Calculated properties

Formula & Case & Method & Remark & Computed mean energy of the lowest majority-spin Nb d gap level relative to the VBM [eV] & Computed bottom of the lowest majority-spin Nb d level in the gap (above the valence band edge) [eV] & Computed maximum energy of the lowest majority-spin Nb d band in the gap relative to the valence band maximum [eV] & Filling of the lowest majority-spin Nb d level in the gap [%] & Share on Nb of the lowest majority-spin Nb d level in the gap [%] \\
\hline
P3̅m1 HfS2 with Nb at 1.7×10²¹ cm⁻³ on 11.1% of Hf sites & layered crystal in bulk form, neutral dopant superlattice, r2SCAN+rVV10 cell parameters of the undoped host, SOC excluded & r2SCAN on r2SCAN+rVV10 geometries & not checked against measurements; its carriers are neither clearly free nor bound & 1.01 & 0.79 & 1.27 & 49 & 59 \\